We ran transition-state theory on optB88-vdW//r²SCAN+rVV10 on tetrakis(dimethylamido)hafnium adsorbed on a full inhibitor layer of aniline (bound by aniline → C6H6N* + ½ H2; 3.9 per nm²) on bare Cu(100) surface (lateral cell area 1.01 nm², under 10 Pa of gas) (remark: not checked against measurements; with estimated vibrations) and found that its log10 of the equilibrium fractional coverage by the intact molecule, ignoring reactions (250 °C) is -6.1.
When MoCl5 adsorbed on a full inhibitor layer of iodoethane (bound by EtI → C2H5* + I*; 1.7 per nm²) on bare TiN(100) slab (supercell area of 1.78 nm²) is calculated with r²SCAN+rVV10 (remark: its electronic state is in doubt; the inhibitors move aside, over an unknown barrier), the shortest distance from the molecule's Cl to the surface's Ti is 2.39 Å, the height of the precursor's Mo above the undisturbed layer's top heavy atom is -0.5 Å and the net Bader charge of the adsorbed molecule is -1.32 e.
When H2 adsorbed on β-Si3N4(0001) with 6.0 OH and 6.0 NH per nm², carrying the product of O-H* + Ru(EtCp)(dmpd) → O-Ru(EtCp)* + Hdmpd (supercell area of 1.50 nm²) is calculated with r²SCAN+rVV10 (remark: includes a rearrangement of the surface; the reference surface relaxed to a lower form; the slab has a lower form), the shortest distance from the molecule's H to the surface's Ru is 1.73 Å, the elongation of the molecule's most stretched H-H bond on adsorption is 15 % and the net Bader charge of the adsorbed molecule is -0.02 e.
We ran optB88-vdW//r²SCAN+rVV10 on the reaction Ru(EtCp)(NC4H4) → Ru(EtCp)* + NC4H4* (Ru(EtCp)(NC4H4) = (ethylcyclopentadienyl)(pyrrolyl)ruthenium) on bare Pt(111) (1.07 nm² cell) (remark: r2SCAN+rVV10 missed its lab check on barriers; a lower, reacted state exists; its electronic state is in doubt) and found that its activation barrier (from the adsorbed state) is 0.66 eV.
We ran transition-state theory on ωB97M-V//r²SCAN+rVV10 on the reaction Hf(MeCp)2Me(OMe) → Hf(MeCp)2(OMe)* + Me* (Hf(MeCp)2Me(OMe) = methoxo(methyl)bis(methylcyclopentadienyl)hafnium) on amorphous Al₂O₃ with 7.2 × 10¹⁴ F atoms/cm² (lateral cell area 2.22 nm², under 10 Pa of gas) (remark: r2SCAN+rVV10 missed its lab check on sticking probabilities; a lower path may exist; a structure isn't fully relaxed; one patch of a glass that a learned potential made; the slab has a lower form; with estimated vibrations) and found that its log10 of the rate constant of the reaction from the adsorbed state in s⁻¹ (250 °C) is -4.6.
When the reaction CCTBA → Co2(CO)5(C6H10)* + CO (CCTBA = dicobalt hexacarbonyl tert-butylacetylene) at a full inhibitor layer of (dimethylamino)trimethylsilane (bound by SiMe3(NMe2) + H* → SiC3H9* + C2H7N; 0.7 per nm²) on methylated a-SiO₂ representing SiOCH, with surface densities of 2.8 nm⁻² for Si-CH₃ and 1.4 nm⁻² for OH (supercell area of 1.45 nm²) is calculated with HSE06-D3(BJ)//r²SCAN+rVV10 (remark: not checked against measurements; its electronic state is in doubt; one patch of a glass that a learned potential made; the slab may have a lower form), the transition-state energy (relative to the separated reactants) is 1.35 eV, the activation barrier (from the adsorbed state) is 2.19 eV and the shift of the transition-state energy by the inhibitor (inhibited less uninhibited surface, each at its best site) is 0.85 eV.
We ran ωB97M-V//r²SCAN+rVV10 on the reaction O-[C3H9Si]* + Y(MeCp)3 → O-Y(MeCp)2* + [C3H9Si]MeCp (Y(MeCp)3 = tris(methylcyclopentadienyl)yttrium) at a full inhibitor layer of (dimethylamino)trimethylsilane (bound by SiMe3(NMe2) + H* → SiC3H9* + C2H7N; 2.5 per nm²) on OH-terminated amorphous HfO₂ (6.7 OH nm⁻²) (supercell area of 1.19 nm²) (remark: not checked against measurements; from a constrained structure, not a true saddle; one patch of a glass that a learned potential made) and found that its transition-state energy (relative to the separated reactants) is 2.79 eV and its activation barrier (from the adsorbed state) is 3.86 eV.
We ran rev-vdW-DF2//r²SCAN+rVV10 on tetrakis(dimethylamido)hafnium adsorbed on a full inhibitor layer of (dimethylamino)dimethyl(octyl)silane (bound by SiMe2(nOct)(NMe2) → SiC11H26N* + CH3*; 1.3 per nm²), less one molecule per cell, on bare W(110) surface (supercell area of 1.48 nm²) (remark: not checked against measurements) and found that its molecular adsorption energy (negative if bound) is -1.00 eV.
When a full inhibitor layer of bis(dimethylamino)dimethylsilane (bound by SiMe2(NMe2)2 + H* → SiC4H12N* + C2H7N) on wz-CoO(0001) with 5.7 bridging OH nm⁻², as a model of the native oxide on cobalt (lateral cell area 1.40 nm², 2.8 molecules per square nanometre) is calculated with rev-vdW-DF2//r²SCAN+rVV10 (remark: r2SCAN+rVV10 missed its lab check on layers' densities and losses; this form may be reached only by further steps; this method nearly closes the oxide's gap), the mean reaction energy per molecule is -0.91 eV.
We ran optB88-vdW//r²SCAN+rVV10 on the reaction Mo(PhEt)* + H2 → MoH(PhEt)* + H* (with that H on an atom that held the fragment) on amorphous WO3 with 4.1 OH per nm² (a model of tungsten's native oxide), carrying the product of Mo(PhEt)2 → Mo(PhEt)* + PhEt (supercell area of 1.46 nm²) (remark: not checked against measurements; a higher saddle may lie on the way; a lower path may exist; a spin crossing wasn't calculated; one patch of a glass that a learned potential made; the precursor's own reaction is doubtful) and found that its activation barrier (from the adsorbed state) is 0.97 eV and its transition-state energy (relative to the separated reactants) is 0.82 eV.
We ran transition-state theory on HSE06-D3(BJ)//r²SCAN+rVV10 on the reaction O-H* + Ru(acac)3 → O-Ru(acac)2* + Hacac (Ru(acac)3 = tris(acetylacetonato)ruthenium) on hydroxylated (1̄11) surface of monoclinic ZrO₂, with 4.5 bridging OH groups per nm² (lateral cell area 1.33 nm², under 10 Pa of gas) (remark: r2SCAN+rVV10 missed its lab check on sticking probabilities; a lower, reacted state exists; an upper limit; crowded by its periodic images) and found that its log10 of the net rate per site in s⁻¹, ignoring competing reactions (150 °C) is 1.9, its log10 of the net rate per site in s⁻¹, ignoring competing reactions (250 °C) is 2.2, its log10 of the net rate per site in s⁻¹, ignoring competing reactions (350 °C) is 1.2 and its log10 of the net rate per site in s⁻¹, ignoring competing reactions (450 °C) is 0.5.
When the reaction Ru(EtCp)2 → C14H17Ru* + H* (by C-H scission, on the surface's metal atoms; Ru(EtCp)2 = bis(ethylcyclopentadienyl)ruthenium) at a full inhibitor layer of aniline (bound by aniline → C6H6N* + ½ H2; 4.0 per nm²) on Ru(0001), with a quarter layer of O in hcp hollows (2×2) (1.76 nm² cell) is calculated with optB88-vdW//r²SCAN+rVV10 (remark: not checked against measurements), the transition-state energy (relative to the separated reactants) is 1.29 eV, the activation barrier (from the adsorbed state) is 2.14 eV, the shift of the transition-state energy by the inhibitor (inhibited less uninhibited surface, each at its best site) is 2.22 eV and the reaction energy (from the separated reactants to the adsorbed products) is 0.67 eV.
We ran transition-state theory on HSE06-D3(BJ)//r²SCAN+rVV10 on the reaction O-H* + Ru(tmm)(CO)3 → O-Ru(CO)3(tmm·H)* (Ru(tmm)(CO)3 = tricarbonyl(trimethylenemethane)ruthenium) on silicon (100)-(2×1) surface in which every dimer carries one OH group and one hydrogen atom (OH always on the same side of the row) (lateral cell area 1.18 nm², under 10 Pa of gas) (remark: r2SCAN+rVV10 missed its lab check on sticking probabilities; the product can fall back, so it assumes a further step that takes 1 s) and found that its log10 of the net rate per site in s⁻¹, ignoring competing reactions (150 °C) is -8.5, its log10 of the net rate per site in s⁻¹, ignoring competing reactions (250 °C) is -9.5, its log10 of the net rate per site in s⁻¹, ignoring competing reactions (350 °C) is -10.2 and its log10 of the net rate per site in s⁻¹, ignoring competing reactions (450 °C) is -10.7.
When the reaction C4H12NSi* + H2O → C4H13NSi + OH* at a full inhibitor layer of bis(dimethylamino)dimethylsilane (bound by SiMe2(NMe2)2 → SiC4H12N* + C2H6N*; 1.3 per nm²) on bare C54-TiSi2(001) (1.57 nm² cell, gas at 10 Pa) is calculated with transition-state theory on r²SCAN+rVV10 (remark: this method missed its lab check on layers' densities and losses; the slab has a lower form), the Arrhenius activation energy of the reaction from the adsorbed state (250 °C) is 0.49 eV, the log10 of the prefactor of the reaction from the adsorbed state in s⁻¹ (250 °C) is 12.5, the log10 of the rate constant of the reaction from the adsorbed state in s⁻¹ (250 °C) is 7.8, the log10 of the reverse rate constant in s⁻¹ (250 °C) is 2.5, the Arrhenius activation energy of desorption of the gaseous product (250 °C) is 1.12 eV and the log10 of the prefactor of desorption of the gaseous product in s⁻¹ (250 °C) is 19.2.
When the reaction Mo(PhEt)2 → C16H19Mo* + H* (by C-H scission, on the surface's metal atoms; Mo(PhEt)2 = bis(ethylbenzene)molybdenum) on bare cubic TaN(100), distorted (1.54 nm² cell, gas at 10 Pa) is calculated with transition-state theory on rev-vdW-DF2//r²SCAN+rVV10 (remark: this method missed its lab check on sticking probabilities; a higher saddle may lie on the way; a structure isn't fully relaxed; its electronic state is in doubt; the adsorbed molecule has a nearly broken bond; the ideal slab's distortion is peculiar to this cell), the log10 of the net rate per site in s⁻¹, ignoring competing reactions (150 °C) is 4.2, the log10 of the net rate per site in s⁻¹, ignoring competing reactions (250 °C) is 4.1, the log10 of the net rate per site in s⁻¹, ignoring competing reactions (350 °C) is 4.0 and the log10 of the net rate per site in s⁻¹, ignoring competing reactions (450 °C) is 3.8.
We ran r²SCAN+rVV10 on the reaction O-[C3H9Si]* + TiCl4 → O-TiCl3* + [C3H9Si]Cl at a full inhibitor layer of (dimethylamino)trimethylsilane (bound by SiMe3(NMe2) + H* → SiC3H9* + C2H7N; 3.4 per nm²), less one molecule per cell, on OH-terminated amorphous TiO₂ (4.1 OH nm⁻²) (supercell area of 1.46 nm²) (remark: not checked against measurements; one patch of a glass that a learned potential made) and found that its transition-state energy (relative to the separated reactants) is 0.24 eV, its activation barrier (from the adsorbed state) is 1.33 eV, its reaction energy (from the separated reactants to the adsorbed products) is -0.19 eV and its reaction energy (from the separated reactants to the separated products) is -0.10 eV.
When HfCl4 adsorbed on a full inhibitor layer of acetylacetone (enol) (bound by Hacac + OH* → C5H7O2* + H2O; 2.8 per nm²), less one molecule per cell, on OH-covered Cu₂O(100) (5.6 bridging OH per nm²), a model for native Cu oxide (supercell area of 1.43 nm²) is calculated with transition-state theory on r²SCAN+rVV10 (remark: not checked against measurements; with estimated vibrations), the Arrhenius activation energy of molecular desorption (250 °C) is 1.99 eV, the log10 of the prefactor of molecular desorption in s⁻¹ (250 °C) is 17.1, the log10 of the rate constant of molecular desorption in s⁻¹ (150 °C) is -6.5, the log10 of the rate constant of molecular desorption in s⁻¹ (250 °C) is -2.0 and the log10 of the rate constant of molecular desorption in s⁻¹ (350 °C) is 1.1.
We ran r²SCAN+rVV10 on the reaction Hf(NMe2)4 → C8H23HfN4* + H* (by C-H scission; Hf(NMe2)4 = tetrakis(dimethylamido)hafnium) on bare NiSi(010) surface, indexed in Pnma with b as the shortest axis (supercell area of 1.13 nm²) (remark: crowded by its periodic images; the slab has a lower form) and found that its C-H distance at the transition state (a bond that the reaction breaks) is 1.66 Å and its lower bound on the transition state's imaginary frequency is 864 cm-1.
When the reaction Ge-H* + Ru(EtCp)2 → Ge-Ru(EtCp)* + EtCpH (Ru(EtCp)2 = bis(ethylcyclopentadienyl)ruthenium) on Si0.5Ge0.5(100)-(2×1), with one H on each dimer atom (1.22 nm² cell) is calculated with r²SCAN+rVV10 (remark: one random arrangement of the alloy), the length of the new Ru-Ge bond in the product is 2.28 Å.
We ran r²SCAN+rVV10 on the reaction C6H5S* + H2 → PhSH + H* at a full inhibitor layer of benzenethiol (bound by PhSH → C6H5S* + ½ H2; 2.0 per nm²) on bare Mo(110) surface (supercell area of 1.54 nm²) (remark: the saddle covers only an earlier part of the step; the saddle may be that of another motion) and found that its lower bound on the transition state's imaginary frequency is 373 cm-1 and its zero-point correction to the transition-state energy (relative to the separated reactants) is 0.08 eV.
We ran transition-state theory on r²SCAN+rVV10 on the reaction O-H* + CoCp2 → O-Co(C5H5)* + CpH (CoCp2 = bis(cyclopentadienyl)cobalt) on native-oxide model for ruthenium consisting of a disordered RuO₂ layer on Ru(0001) with 3.8 OH per square nanometre (lateral cell area 1.57 nm², under 10 Pa of gas) (remark: this method missed its lab check on sticking probabilities; crowded by its periodic images; one patch of a glass that a learned potential made; the adsorbed molecule is an ion) and found that its log10 of the prefactor of the reaction from the adsorbed state in s⁻¹ (250 °C) is 13.2 and its log10 of the rate constant of the reaction from the adsorbed state in s⁻¹ (250 °C) is -6.9.
We ran transition-state theory on r²SCAN+rVV10 on the reaction O-H* + Ru(cymene)(chd) → O-Ru(cymene)(chd·H)* (Ru(cymene)(chd) = (1,3-cyclohexadiene)(p-cymene)ruthenium) on OH-terminated amorphous Ta₂O₅ (4.7 OH nm⁻²) (lateral cell area 1.27 nm², under 10 Pa of gas) (remark: this method missed its lab check on sticking probabilities; a lower path may exist; one patch of a glass that a learned potential made; other bonds change too; the slab has a lower form) and found that its log10 of the reverse rate constant in s⁻¹ (250 °C) is 9.0.
We ran rev-vdW-DF2//r²SCAN+rVV10 on the reaction C4H10O3P* + H2 → BuPO3H2 + H* at a full inhibitor layer of butylphosphonic acid (bound by BuPO3H2 + OH* → PC4H10O3* + H2O; 3.4 per nm²) on amorphous MoO₃ with 4.1 OH/nm² (model of the native oxide on Mo) (supercell area of 1.46 nm²) (remark: r2SCAN+rVV10 missed its lab check on layers' densities and losses; from a constrained structure, not a true saddle; one patch of a glass that a learned potential made; the reference surface relaxed to a lower form) and found that its activation barrier (from the adsorbed state) is 1.30 eV and its transition-state energy (relative to the separated reactants) is 1.22 eV.